Computed values

V2AlC MAX phase (space group P63/mmc), neutral Al-on-V antisite, 32-atom cell
functional: revTPSS
density of states within about 0.4 eV of the Fermi energy: 0.510 states/eV per atom

O₆ReW (space group No. 123), Ta dopant on a W site, on 1 of 4 sublattice sites
functional: DFT-PBEsol
remark: doubtful
substitutional energy: -1.31 eV

BFeNi (space group No. 46)
functional: PET-OMat-S (machine-learned potential)
bulk elastic modulus: 240 GPa

Ag₂Cl₆Re (space group No. 148), sheet, 2-layer stack
functional: rev-vdW-DF2
E_vac − E_CBM: 5.68 eV

AlB₂Fe₂ MAB phase, (100) facet, film thickness 5.8 Å
functional: DFT (LDA)
net magnetic moment μ: 0.58 μB/atom

orthorhombic tridymite (SiO2) (space group C2221), (110) surface, 13.2 Å film
functional: DFT-PBE
ionisation energy: 6.51 eV
experiment: SiO2 (amorphous): ionisation energy = 9.4 eV

C15 ZrZn2 (space group Fd-3m), Y substituting for Zr, 1 in 8
functional: DFT-r2SCAN
a: 7.383 angstrom
doped-site bond distance d_avg, averaged over the 16 nearest neighbours: 3.130 angstrom
relative change in volume per atom: 1.519 %

Al₆AsSb₅ (space group No. 6)
functional: DFT-PBEsol
a: 7.460 angstrom
unit-cell parameter b: 4.307 angstrom
c-axis length: 10.53 angstrom

AlSb, (110) facet, film thickness 8.8 Å
functional: HSE06@PBE
computed lowest direct band-gap energy E_dir: 1.870 eV
experiment: bulk AlSb (F-43m): smallest direct gap = 2.22 eV (300 K, optical)

CSiZr₂ (space group No. 26), (010) facet, film thickness 5.0 Å
functional: PET-OMat-S (machine-learned potential)
γ_surf: 1.89 J/m2

N₂TiW (space group No. 187)
functional: DFT-PBE
density of states within about 0.2 eV of the Fermi energy: 0.215 states/eV per atom
average Fermi velocity: 2.443 10⁵ m/s

TiSi2-type Ge₂Ti, neutral Ge-site vacancy, 36 atoms per supercell
functional: DFT (LDA)
density of states within about 0.4 eV of the Fermi energy: 0.463 states/eV per atom

Cu, (110) facet, film thickness 6.3 Å
functional: DFT-PBEsol
γ_surf: 1.88 J/m2
experiment: Cu (Fm-3m): mean surface energy = 1.72 J/m² (polycrystal)

hexagonal-diamond Ge (space group No. 194), (11-20) facet, 10.0 Å film with H-terminated surfaces
functional: DFT (LDA)
remark: doubtful: it includes the strain energy of another functional's geometry
excess energy per unit surface area vs. the bulk and free H₂ molecules: 0.314 J/m2

β-HgS, (110) facet, film thickness 10.4 Å
functional: DFT-PBEsol
γ_surf: 0.25 J/m2

RhRu₂ (space group No. 15), (001) facet, film thickness 4.2 Å
functional: DFT (LDA)
computed E_gap: 0.00 eV

NbSe₄W (space group No. 164), Cl dopant on a Se site (site 4 of 4), on 1 of 24 sublattice sites
functional: PBE+D3(BJ)
a: 3.338 angstrom
c-axis length: 25.32 angstrom
doped-site bond distance d_avg, averaged over the 3 nearest neighbours: 2.515 angstrom
relative change in volume per atom: -0.433 %

NiCuIn (space group P3m1), (11-20) surface, 10.6 Å film
functional: DFT-PBE
electron work function: 4.44 eV

CoFePt₂ (space group No. 65), Ni dopant on a Co site (next to 2 Co, 2 Fe and 8 Pt), x_Ni = 12.5%
functional: DFT-PBEsol
a: 5.358 angstrom
unit-cell parameter b: 29.43 angstrom
c-axis length: 2.679 angstrom
doped-site bond distance d_avg, averaged over the 12 nearest neighbours: 2.650 angstrom
relative change in volume per atom: -0.089 %

LaLu (space group No. 187), (11-20) facet, film thickness 10.6 Å
functional: DFT-r2SCAN
computed E_gap: 0.00 eV

MgTe₃ (space group No. 113), (100) facet, film thickness 3.9 Å
functional: DFT-HSE06
ionisation energy: 5.36 eV

C₃Nb₂V₃W (space group No. 146)
functional: vdW-DF-cx
atomic volume: 12.1 Å3/atom

AlMo₂W (space group No. 44)
functional: PW91
density of states within about 0.4 eV of the Fermi energy: 0.701 states/eV per atom

AsGa₆In₆P₉Sb₂ (space group No. 6)
functional: DFT-PBEsol
E_form: -0.22 eV/atom

HfNbS₄ (space group No. 10)
functional: PBE+D3(BJ)
atomic volume: 19.7 Å3/atom

B₁₂Zr (space group No. 225), (001) facet, film thickness 11.1 Å
functional: DFT-PBEsol
γ_surf: 3.98 J/m2

Al₂CoCu (space group No. 31), (100) facet, film thickness 4.1 Å
functional: EAM (force field)
γ_surf: 1.31 J/m2

ordered W₀.₅Mo₀.₅Te₂ (space group No. 31), sheet, 1L nanosheet
functional: PET-MAD-S 1.6 (machine-learned potential)
remark: doubtful: it includes the strain energy of another functional's geometry
E_form: -0.18 eV/atom

LaNO₄ (space group No. 141), (110) facet, film thickness 7.5 Å
functional: DFT-PBE
γ_surf: 0.47 J/m2

MgO₆SiSnZn (space group No. 146)
functional: MACE-MPA-0 (machine-learned potential)
atomic volume: 10.6 Å3/atom

BaTe₃ (space group No. 113), (100) facet, film thickness 4.0 Å
functional: DFT-HSE06
computed E_gap: 1.33 eV

Ge₃O₉Sb₂, Si dopant on a Ge site in a sheet, on 1 of 6 sublattice sites
functional: revTPSS
ionisation energy: 6.43 eV